## ordered Cd0.5Hg0.5S (11-20) [R3m, #160], 8.3-Å-thick slab
r²SCAN results
average distance from each atom to its closest neighbor: 2.487 Å
extent of the slab's atomic coordinates along the surface normal: 6.750 Å
shortest interatomic distance: 2.479 Å

## Nb3AsP2 [Fdd2], (010) surface, 14.3 Å film
r²SCAN results
average distance from each atom to its closest neighbor: 2.510 Å
extent of the slab's atomic coordinates along the surface normal: 13.21 Å
shortest interatomic distance: 2.382 Å

## RbCrSe2 (11-20) [R-3m, #166], 5.7-Å-thick slab
r²SCAN results
average distance from each atom to its closest neighbor: 2.719 Å
extent of the slab's atomic coordinates along the surface normal: 5.092 Å
shortest interatomic distance: 2.431 Å

## MgYNi2Ga2 [P-3m1], (11-20) surface, 4.2 Å film
r²SCAN results
average distance from each atom to its closest neighbor: 2.446 Å
extent of the slab's atomic coordinates along the surface normal: 2.732 Å
shortest interatomic distance: 2.324 Å

## Cd2HgTe3 (100) [Pmn2_1, #31], 4.6-Å-thick slab
HSE results
average distance from each atom to its closest neighbor: 2.756 Å
extent of the slab's atomic coordinates along the surface normal: 2.827 Å
shortest interatomic distance: 2.749 Å

## Hf3Zr2CN4 (110) [I4mm, #107], 4.5-Å-thick slab
GGA-PBEsol results
average distance from each atom to its closest neighbor: 2.194 Å
extent of the slab's atomic coordinates along the surface normal: 2.373 Å
shortest interatomic distance: 2.157 Å

## Y6In2C [Fm-3m], (111) surface, 11.2 Å film
r²SCAN results
average distance from each atom to its closest neighbor: 2.631 Å
extent of the slab's atomic coordinates along the surface normal: 8.652 Å
shortest interatomic distance: 2.376 Å

## Mg6AuZn (100) [I4/mmm, #139], 11.4-Å-thick slab
r²SCAN results
average distance from each atom to its closest neighbor: 2.856 Å
extent of the slab's atomic coordinates along the surface normal: 9.830 Å
shortest interatomic distance: 2.700 Å

## Hf2Ni2Sn (100) [P4_2/mnm, #136], 7.0-Å-thick slab
r²SCAN results
average distance from each atom to its closest neighbor: 2.559 Å
extent of the slab's atomic coordinates along the surface normal: 5.663 Å
shortest interatomic distance: 2.481 Å

## In2SnTeO8 (100) [Cmmm, #65], 10.0-Å-thick slab
r²SCAN results
average distance from each atom to its closest neighbor: 1.976 Å
extent of the slab's atomic coordinates along the surface normal: 9.453 Å
shortest interatomic distance: 1.873 Å

## Hf5Ru4In (110) [P4/mmm, #123], 4.5-Å-thick slab
r²SCAN results
average distance from each atom to its closest neighbor: 2.670 Å
extent of the slab's atomic coordinates along the surface normal: 2.255 Å
shortest interatomic distance: 2.564 Å

## LaRu2Sb2, (101)-oriented film, ~8 Å thick, indexed on the ordered crystal's axes, outermost Sb replaced by P
GGA-PBEsol results
average distance from each atom to its closest neighbor: 2.419 Å
vertical distance between the top and bottom atoms: 6.445 Å
distance from a substituted site to the nearest host atom in the film: 2.266 Å

## Hf5Zn [P4/mmm], (110) surface, 6.7 Å film
r²SCAN results
average distance from each atom to its closest neighbor: 2.893 Å
extent of the slab's atomic coordinates along the surface normal: 4.773 Å
shortest interatomic distance: 2.763 Å

## Y3Pd (100) [Pnma, #62], 7.0-Å-thick slab
GGA-PBEsol results
average distance from each atom to its closest neighbor: 2.782 Å
extent of the slab's atomic coordinates along the surface normal: 5.878 Å
shortest interatomic distance: 2.724 Å

## CaTaIr (101) [P4/nmm, #129], 11.2-Å-thick slab
r²SCAN results
average distance from each atom to its closest neighbor: 2.739 Å
extent of the slab's atomic coordinates along the surface normal: 10.44 Å
shortest interatomic distance: 2.413 Å

## CaSnF6 (001) [Fm-3m, #225], 8.4-Å-thick slab
HSE results
average distance from each atom to its closest neighbor: 2.001 Å
extent of the slab's atomic coordinates along the surface normal: 8.388 Å
shortest interatomic distance: 1.902 Å

## tetragonal rutile VO2 (110), 12.8-Å-thick slab
r²SCAN results
average distance from each atom to its closest neighbor: 1.828 Å
extent of the slab's atomic coordinates along the surface normal: 12.38 Å
shortest interatomic distance: 1.719 Å

## Ti3Cr2N5 (001) [Immm, #71], 7.3-Å-thick slab
r²SCAN results
average distance from each atom to its closest neighbor: 2.025 Å
extent of the slab's atomic coordinates along the surface normal: 5.896 Å
shortest interatomic distance: 1.979 Å

## Hf2TiN3 (100) [P2_1/m, #11], 16.2-Å-thick slab
r²SCAN results
average distance from each atom to its closest neighbor: 2.133 Å
extent of the slab's atomic coordinates along the surface normal: 14.99 Å
shortest interatomic distance: 1.952 Å

## Pd3In2Sb, (110) film, about 12 Å thick (on the ordered crystal's own axes), with Tl for the outermost In
GGA-PBEsol results
average distance from each atom to its closest neighbor: 2.665 Å
vertical distance between the top and bottom atoms: 10.23 Å
distance from a substituted site to the nearest host atom in the film: 2.750 Å

## B5P2AsSb2 [R3m], (11-20) surface, 3.4 Å film
r²SCAN results
average distance from each atom to its closest neighbor: 1.950 Å
extent of the slab's atomic coordinates along the surface normal: 2.505 Å
shortest interatomic distance: 1.830 Å

## ScTi2Ga4 (101) [I4/mmm, #139], 8.3-Å-thick slab
r²SCAN results
average distance from each atom to its closest neighbor: 2.641 Å
extent of the slab's atomic coordinates along the surface normal: 6.552 Å
shortest interatomic distance: 2.591 Å

## Ca6AuZn5 (010) [Cmmm, #65], 15.3-Å-thick slab
r²SCAN results
average distance from each atom to its closest neighbor: 3.069 Å
extent of the slab's atomic coordinates along the surface normal: 13.02 Å
shortest interatomic distance: 3.040 Å

## CaO2, (001)-oriented film, ≈14 Å thick, Ca → Ba substitution at the outermost Ca sites
GGA-PBEsol results
average distance from each atom to its closest neighbor: 1.776 Å
vertical distance between the top and bottom atoms: 11.94 Å
distance from a substituted site to the nearest host atom in the film: 2.424 Å